| Compound | Symmetry | Theory | Result |
|---|---|---|---|
| TaVPd | P4/nmm | r²SCAN | interband contribution to ε_2 at 3 eV 17; interband contribution to ε_2 at 5 eV 9.9 |
| Rb4Nd3SmSe8 | R-3m | r²SCAN+rVV10 | atomic volume 32.0 Å^3/atom |
| Ca3In12Sn | P4/mmm | r²SCAN | color coordinate L* 94; CIELAB a* 0.00; b* value 2; CIELAB chroma 2 |
| NiIn3Sn | C2/m | r²SCAN | formation energy per atom -0.02 eV/atom |